Calculated properties

Ti (titanium) (space group Im-3m, No. 229) by WC -> density of states within about 0.2 eV of the Fermi energy 2.171 states/eV per atom, mean Fermi velocity ⟨v_F⟩ 3.101 10⁵ m/s, E − E_hcp 104.3 meV/atom
SrCaSn2O6 (space group P4/mmm, No. 123) by revTPSS (remark: doubtful: it includes the strain energy of another functional's geometry) -> enthalpy of formation -2.19 eV per atom
YScBN3 (space group Pm) by PBE -> directionally averaged hole effective mass (harmonic mean) 1.118 m0
Ca2TiSnO6 (space group P4/mmm) by LDA -> enthalpy of formation -2.99 eV per atom
WMo (space group R-3m, No. 166), under 6 GPa pressure by PBEsol (remark: doubtful: the k-mesh, or the interpolation on it, may be too coarse) -> density of states within about 0.2 eV of the Fermi energy 0.769 states/eV per atom, mean Fermi velocity ⟨v_F⟩ 6.855 10⁵ m/s
TiW2Ta2 (space group Cm, No. 8), -2.4% [001] uniaxial strain by PBE -> longest W bond length in the first coordination shell 3.322 angstrom, average Poisson strain 0.822 %
Hf3Se5Te, two-dimensional (2D) nanosheet, biaxial in-plane strain ε = +2.4% by PBE -> electron affinity χ 4.82 eV
Al4Sb3As (space group P-43m, No. 215) by PET-MAD-S 1.6 (machine-learned potential) -> mean atomic volume 27.8 Å^3/atom
K2LaAlTe4 (space group C2/m) by MACE-MPA-0+D3(BJ) (machine-learned potential) -> mean atomic volume 33.4 Å^3/atom
Au2Cu2In (space group P3m1) by PET-OMat-S (machine-learned potential) (remark: without LO-TO splitting) -> top zone-centre optical mode 221 cm-1
Mg5Se4Te (space group I-4m2, No. 119) by r2SCAN -> calculated E_g (direct) 2.604 eV
InBN2 (space group Pmma) by rVV10 -> enthalpy of formation 0.04 eV per atom